Computed values

Calculations on a surface Ti atom (bonded to 6 Si, and to O of the adsorbate; 0.2 Å below the adsorbate-free surface's top heavy atom) beside reacted O2 (split into 2 × O (on Si and Ti)) on bare C54-TiSi2(001) (coverage 0.64 per nm²) with r2SCAN on r2SCAN+rVV10 geometries (remark: the thin slab distorts; the surface is metastable, as it has a lower form; other products may be lower) yield an atoms-in-molecules (AIM) charge on Ti in the ground state of 1.28 e and a net Bader charge of the core-ionized titanium atom, core-hole charge included of 0.88 e.
Calculations on the gas-phase DI process e⁻ + Ru(CO)₄(PF₃) → 2e⁻ + Ru(CO)₄⁺ + PF₃ with PBE0-D3(BJ)//ωB97X-D3(BJ) (remark: not checked against measurements) yield an Eth (thermochemical, 0 K) of 8.98 eV.
Calculations on the reaction O-H* + TaCl5 → O-TaCl4* + HCl on amorphous SiO₂ surface bearing 4.1 OH groups per nm² (1.45 nm² cell, gas at 10 Pa) with transition-state theory on optB88-vdW//r2SCAN+rVV10 (remark: r2SCAN+rVV10 missed its lab check on sticking probabilities; a lower path may exist; one patch of a glass that a learned potential made; the saddle may be that of another motion; the slab has a lower form) yield an Arrhenius Ea of the reaction from the adsorbed state at 250 °C of 0.65 eV, a lg(k/s⁻¹) for the reaction starting from the adsorbed state, 250 °C of 8.8, a lg(k_rev/s⁻¹), T = 250 °C of 7.7 and a log10 of the fraction of impinging molecules that react at 250 °C of 0.0.
With transition-state theory on r2SCAN+rVV10, we obtain for tetrakis(dimethylamido)molybdenum adsorbed on bare W(110) surface (1.13 nm² cell, gas at 10 Pa) (remark: a lower, reacted state exists; the adsorbed molecule has a nearly broken bond) a log10(θ) at adsorption-desorption equilibrium for the intact molecule, 250 °C, reactions ignored of 0.0.
With LDA + Landauer transport, we obtain for the bcc molybdenum (110) junction with an approximately 10 Å thick melt-quenched TiN film at the interface (the lowest in energy of 3 small samples, listed from the bottom up, close-packed rows parallel) (remark: the same calculation in r2SCAN missed its lab check on sharp joins of pure metals; a learned potential made the glass; the film has reacted with the leads; its magnetic state is unsure) a spin-up RA product of 7.46 fΩ m² and a spin-down areal resistance of 7.46 fΩ m².
With HSE06 on r2SCAN geometries, we obtain for a Zn atom (bonded to 6 O at 2.01 to 2.22 Å) in amorphous oxide with a metal composition of In:Ga:Zn = 2:1:1 (defect-free, quenched sample 2) (remark: such values missed their lab check; a learned potential made the glass) a ⁶⁷Zn NMR quadrupolar coupling parameter C_Q of 14.9 MHz.
Calculations on N in place of O at the 180° domain wall on (010) in polar orthorhombic (Pca21) Hf0.5Zr0.5O2 (with the tetragonal pattern reversed and the polar layers in register, which is locally Pbca, cations ordered in planes that alternate along c, at +1% biaxial strain across the polar axis, charge -1, defect at (0.25, 0.75, 0.25) of the non-polar parent's cell, 3-fold O site, one defect per 53 Å² of wall, wall moving with oxygen crossing the cation plane) with PBEsol on r2SCAN+rVV10 geometries (remark: not checked against measurements; uncorrected for its images' field, which can attract the wall) yield an energy barrier for the domain wall to step through the defect in the easier direction of 0.759 eV, a barrier to the wall stepping through the defect in the less favorable direction of 0.814 eV, an overall DW propagation barrier across the defect site (easier direction) of 0.817 eV and an overall energy barrier for the domain wall to pass the defect, harder direction of 0.849 eV.
With rev-vdW-DF2, we obtain for Ir(CH₂CHCCH₂) on the (111) surface of iridium a shortest bond between an Ir atom of the adsorbate and an Ir atom of the surface of 2.47 angstrom, a smallest bond length between C of the adsorbate and Ir of the surface of 1.98 angstrom, a longest intra-adsorbate C-C bond length of 1.48 angstrom and a longest Ir-C bond length in the adsorbate of 2.15 angstrom.
With r²SCAN, we obtain for polar o-ZrO₂ with 3.12% of the cations replaced by Mg and 1.56% of the O sites left vacant as compensation (clamped to the polar phase's (111) plane at 0% biaxial strain, in its own lowest orientation, one quasi-random Zr31MgO63 cell) (remark: not checked against measurements) a total energy difference with respect to the Pca2_1 ferroelectric film of 0.0 meV per formula unit.
With transition-state theory on ωB97M-V//r2SCAN+rVV10, we obtain for the reaction O-H* + Hf(OtBu)4 → O-Hf(OtBu)3* + tBuOH (Hf(OtBu)4 = tetrakis(tert-butoxo)hafnium) at a full inhibitor layer of aniline (bound by aniline + OH* → C6H6N* + H2O; 4.2 per nm²), less one molecule per cell, on amorphous HfO2 with 6.7 OH per nm² (1.19 nm² cell, gas at 10 Pa) (remark: not checked against measurements; a surface atom is drawn up, over an unknown barrier; an unconfirmed saddle; one patch of a glass that a learned potential made; with estimated vibrations) a lg(k_rev/s⁻¹), T = 250 °C of 11.6 and a log10 of the fraction of impinging molecules that react at 250 °C of -12.3.
Calculations on the gas-phase reaction RuO4 + Si(NH2)4 → RuO3(NHSi(NH2)3)(OH) (second reactant: a molecular model of an amino group; surface modeled: silicon nitride) with transition-state theory with Eckart tunneling on PW6B95-D3(BJ)//ωB97X-D3(BJ) (remark: not checked against measurements; spin-contaminated; part of the path wasn't followed, so the barrier may be higher) yield a log10 of the high-pressure-limit rate constant (cm³ molecule⁻¹ s⁻¹) at 100 °C of -30.5, a log10 of the high-pressure-limit rate constant (cm³ molecule⁻¹ s⁻¹) at 200 °C of -27.0, a log10 of the high-pressure-limit rate constant (cm³ molecule⁻¹ s⁻¹) at 300 °C of -24.7 and a log10 of the high-pressure-limit rate constant (cm³ molecule⁻¹ s⁻¹) at 400 °C of -23.0.
Calculations on Mo((CH3)3CN)2 adsorbed on Si-terminated tetragonal MoSi2(112) with rev-vdW-DF2 yield a longest C-N bond length in the adsorbate of 1.49 angstrom.
Calculations on one Ag atom on free-standing monolayer 1H-WSe2 with two neighbouring empty Se columns with r2SCAN+rVV10 (remark: not checked against measurements) yield a trans-sheet penetration energy barrier measured from the as-landed position of 2.00 eV.
With r2SCAN+rVV10, we obtain for one Nb atom on free-standing monolayer h-BN with a V_B + 3 O complex (single B vacancy, 3 rim atoms replaced by O) (at the transition state for passing through) a magnitude of z relative to the sheet midplane of 0.08 angstrom, a Nb Bader charge of 1.45 e, a Hirshfeld spin moment of Nb of 0.80 Bohr magnetons, a net magnetic moment (spin) of 1 Bohr magnetons, a d_min(Nb–O) of 1.93 angstrom and a d_min(Nb–B) of 2.12 angstrom.
Calculations on interstitial O in amorphous InGaZnO4 of low density (5.24 g/cm³) (at a site where it rests at charge 0 as a peroxide ion, with O bonded to Ga at 1.89 Å, Zn at 2.11 Å, and O bonded to Ga at 1.93 Å, Zn at 2.18 Å, Fermi level at the conduction band minimum, against ½O2) with DD-PBE0 (remark: a learned potential made the glass; not checked against measurements, and a related check on crystals missed; one site in one model) yield a formation energy of the defect in the 0 charge state of 0.69 eV and a formation energy of the defect in the -2 charge state of -2.50 eV.
Calculations on a Fe dopant on a C site (Fe_C) in 4H-SiC (P6₃mc) (4H polytype, quasi-cubic (k) C site, neutral, Fe relaxed off the site, like an interstitial beside a vacancy) with PBEsol (remark: from a small supercell, whose images affect the defect strongly) yield a d(Fe–Si) for the 4th closest Si atom among the neighbours of Fe and of its initial site of 2.83 angstrom and a radial force constant for the 4th shortest Fe–Si contact (counting Si atoms neighbouring Fe or its unrelaxed site) of -3.3 eV/Å².